First-principles data

r²SCAN run on IrCsSe2 in R3m, rhombohedral finished: lowest ω_opt(Γ) (< 0 if imaginary) = 60.36 1/cm, average κL at room temperature = 7.324 W m-1 K-1, phonon thermal conductivity perpendicular to the c-axis at room temperature = 9.830 W m-1 K-1, lattice thermal conductivity κL along c at room temperature = 2.314 W m-1 K-1, isotropic average of the lattice thermal conductivity tensor at room temperature in the absence of isotopic disorder = 7.509 W m-1 K-1
PET-MAD-S 1.6 (machine-learned potential) run on CdMgSi2P4 in I-4, tetragonal, +1.2% equibiaxial strain in (001) finished: lowest ω_opt(Γ) (< 0 if imaginary) = 93.39 1/cm
MACE-MPA-0 (machine-learned potential) run on HfMg6O8 in Fm-3m, cubic finished: lowest ω_opt(Γ) (< 0 if imaginary) = 122.7 1/cm
PET-OMAD-S (machine-learned potential) run on Rh4TiZn3 in P4/mmm, tetragonal finished: lowest ω_opt(Γ) (< 0 if imaginary) = 98.93 1/cm
GGA-PBEsol run on Ca6S5Se in C2/m, monoclinic, at a pressure of 2 GPa finished: lowest ω_opt(Γ) (< 0 if imaginary) = 129.5 1/cm, average electronic part of the relative permittivity = 5.409, polarization-averaged long-wavelength refractive index = 2.326
r²SCAN run on Ti2NiPt in P4mm finished: lowest ω_opt(Γ) (< 0 if imaginary) = 111.0 1/cm
r2SCAN+D3(BJ) run on Sr2CdI6 in P-31m finished: lowest ω_opt(Γ) (< 0 if imaginary) = 15.28 1/cm
EAM (force field) run on CoPt7 in I4/mmm finished: lowest ω_opt(Γ) (< 0 if imaginary) = 76.54 1/cm
r²SCAN run on Ta2Si in P-3m1, -2% biaxial strain in the (10-10) plane finished: lowest ω_opt(Γ) (< 0 if imaginary) = 122.7 1/cm
HSE run on Li2CdSiSe4 in I-4 finished: lowest ω_opt(Γ) (< 0 if imaginary) = 60.82 1/cm
r2SCAN+rVV10 run on GeS in R-3m, rhombohedral finished: lowest ω_opt(Γ) (< 0 if imaginary) = 86.74 1/cm
MACE-MPA-0 (machine-learned potential) run on Sn2Cd3Se2Te3 in R3m, rhombohedral, at the lattice parameters of Pb3Sn2Se2Te3 finished: lowest ω_opt(Γ) (< 0 if imaginary) = -29.15 1/cm
PET-MAD-S 1.6 (machine-learned potential) run on PbGe3 in Cmcm, orthorhombic (remark: metallic, and in good metals electrons carry most of the heat; the lattice part leaves out scattering by electrons, so may be too high) finished: lowest ω_opt(Γ) (< 0 if imaginary) = 33.85 1/cm, average κL at room temperature = 13.05 W m-1 K-1, isotropic average of the lattice thermal conductivity tensor at room temperature in the absence of isotopic disorder = 13.42 W m-1 K-1
rVV10 run on ordered HfS0.5Se1.5 in Pm, monoclinic finished: lowest ω_opt(Γ) (< 0 if imaginary) = 53.14 1/cm
r²SCAN run on SnMgF6 in Fm-3m, cubic finished: lowest ω_opt(Γ) (< 0 if imaginary) = -49.92 1/cm, average electronic part of the relative permittivity = 1.881, polarization-averaged long-wavelength refractive index = 1.371, refractive index difference ne − no = 0.000
HSE run on CuCd2GaSe4 in I-4 finished: lowest ω_opt(Γ) (< 0 if imaginary) = 51.52 1/cm
GGA-PBEsol run on Hg3Cd4S6Se in R3m, rhombohedral, at a pressure of 2 GPa finished: lowest ω_opt(Γ) (< 0 if imaginary) = 14.31 1/cm
r²SCAN run on In3As2Sb in Pmn21, orthorhombic (remark: metallic, and in good metals electrons carry most of the heat; the lattice part leaves out scattering by electrons, so may be too high) finished: lowest ω_opt(Γ) (< 0 if imaginary) = 36.38 1/cm, average κL at room temperature = 11.66 W m-1 K-1, isotropic average of the lattice thermal conductivity tensor at room temperature in the absence of isotopic disorder = 11.69 W m-1 K-1
HSE12s run on WSi3C4 in Amm2, orthorhombic finished: lowest ω_opt(Γ) (< 0 if imaginary) = 151.8 1/cm
r²SCAN run on ordered Mg0.75Cd0.25O in P4/nmm, tetragonal finished: lowest ω_opt(Γ) (< 0 if imaginary) = 69.84 1/cm
PET-MAD-S 1.6 (machine-learned potential) run on MgNaRb2F6 in Fm-3m, cubic finished: lowest ω_opt(Γ) (< 0 if imaginary) = 70.37 1/cm
r²SCAN run on ordered In0.6Al0.4N in I-4m2, tetragonal finished: lowest ω_opt(Γ) (< 0 if imaginary) = 87.88 1/cm
r²SCAN run on Ca4Cd2SbAsBi2 in Cm finished: lowest ω_opt(Γ) (< 0 if imaginary) = 45.17 1/cm
r²SCAN run on Zr2As in I4/mmm, tetragonal, +2% strain along the [001] axis, no transverse cell relaxation finished: lowest ω_opt(Γ) (< 0 if imaginary) = 94.93 1/cm
GGA-PBEsol run on V2ZrC2 in R-3m, rhombohedral finished: lowest ω_opt(Γ) (< 0 if imaginary) = 146.8 1/cm
r²SCAN run on Zn3Hg2MgSe6 in P3m1, trigonal finished: lowest ω_opt(Γ) (< 0 if imaginary) = 18.17 1/cm
rev-vdW-DF2 run on Zr3C2 in P-3m1, trigonal, +1.5% equibiaxial strain in (11-20) finished: lowest ω_opt(Γ) (< 0 if imaginary) = 117.4 1/cm
PET-OMat-S (machine-learned potential) run on MnCoZn4 in P4/mmm, -3% uniaxial strain along [100], other dimensions held finished: lowest ω_opt(Γ) (< 0 if imaginary) = 77.98 1/cm
GGA-PBEsol run on MgCa2AsSb in Cmc21, orthorhombic, at a pressure of 2 GPa finished: lowest ω_opt(Γ) (< 0 if imaginary) = 61.09 1/cm
r²SCAN run on Bi3Sc6TeSe2 in C2/m, monoclinic finished: lowest ω_opt(Γ) (< 0 if imaginary) = 58.34 1/cm
AM05 run on PtCu in P4/mmm, tetragonal finished: lowest ω_opt(Γ) (< 0 if imaginary) = 173.0 1/cm
PBEsol+D3 run on H in Pa-3, cubic, at a pressure of 2 GPa finished: lowest ω_opt(Γ) (< 0 if imaginary) = 153.9 1/cm